First-principles data

Q: What does rev-vdW-DF2 give for C on S's site in free-standing monolayer MoS2 (2H) under 4% biaxial tension (remark: a lower bound, as the guest's own compounds aren't counted; not checked against measurements)?
A: The ΔHf of the neutral defect, Mo-rich, C referenced to graphite is 2.44 eV and the ΔHf of the neutral defect, S-rich, C referenced to graphite is 3.71 eV.

Task: estimate the PBEsol on HSE06 geometries result for La on Hf's site in HfO2 [Pca21] (charge +2, spin 3/2, about C1 symmetry, nucleus: La with 8 O at 2.28 to 2.95 Å, part of the defect, 4.67 Å from the atom with the most spin) (remark: a lower, rearranged state exists; the ground state is unsure; the defect's images may have set the spin's place; the electron may be partly the host's own).
Answer: site spin magnetisation (Voronoi-cell integration) 0.052 electrons